{"compound": "tetragonal UTcNi2", "space_group": "P4/mmm, #123", "method": "r²SCAN", "average Bader volume per U atom [Å^3]": 17.2, "average Bader volume per Tc atom [Å^3]": 15.2, "average Bader volume per Ni atom [Å^3]": 12.2}
{"compound": "Mg2RhBi2", "space_group": "I41/amd", "method": "r2SCAN+rVV10", "Mg-site Vzz [×10²¹ V/m²]": -2.67, "(Vxx − Vyy)/Vzz at the Mg site": 0.01, "magnitude of the Mg quadrupole coupling constant [MHz]": 12.9, "highest-frequency Mg NQR line [MHz]": 3.86, "Rh-site Vzz [×10²¹ V/m²]": 2.06, "(Vxx − Vyy)/Vzz at the Rh site": 0.00}
{"compound": "orthorhombic RbEuHgSe3", "space_group": "Cmcm, #63", "method": "r2SCAN+rVV10", "mean Bader charge on rubidium atoms [e]": 0.82, "mean Bader charge on europium atoms [e]": 1.66, "mean Bader charge on mercury atoms [e]": 0.23, "mean Bader charge on selenium atoms [e]": -0.90}
{"compound": "monoclinic AgBS4O14", "space_group": "P2_1/c, #14", "method": "r2SCAN shifted to the HSE06 gap", "index of refraction along b at a wavelength of 589 nm": 1.56, "n (λ = 589 nm, E at 14° to a)": 1.56, "n at 589 nm along the indicatrix axis 34° from the crystallographic c axis": 1.58}